| Formula | Space group | Method | Result |
|---|---|---|---|
| monoclinic C₄H₂₀N₄O₆P₂Zn | P2₁/c | r2SCAN+rVV10 shifted to the HSE06 gap | long-wavelength refractive index 1.63; optical permittivity ε_opt 2.65; n at 589 nm 1.64; optical anisotropy Δn in the long-wavelength limit 0.031; Δn at 589 nm 0.032; Abbe number Vd 65 |
| monoclinic Na₂MnSiO₄(CO₃) | P2₁/m | r2SCAN+U shifted to the HSE06 gap | long-wavelength refractive index 1.80; optical permittivity ε_opt 3.23; n at 589 nm 1.86; optical anisotropy Δn in the long-wavelength limit 0.139; Δn at 589 nm 0.175; Abbe number Vd 15 |
| monoclinic K₃PdSc₂O₆ | C2/m | r2SCAN shifted to the HSE06 gap | long-wavelength refractive index 2.04; optical permittivity ε_opt 4.18; n at 589 nm 2.15; optical anisotropy Δn in the long-wavelength limit 0.172; Δn at 589 nm 0.229; threshold energy for direct absorption of 1 per micrometer 2.60 eV |
| rhombohedral In₂GaCrBr₆ | R3̄ | r2SCAN+U+rVV10 shifted to the HSE06 gap | long-wavelength refractive index 2.56; optical permittivity ε_opt 6.57; n at 589 nm 2.93; optical anisotropy Δn in the long-wavelength limit 0.097; Δn at 589 nm 2.416; threshold energy for direct absorption of 1 per micrometer 1.60 eV |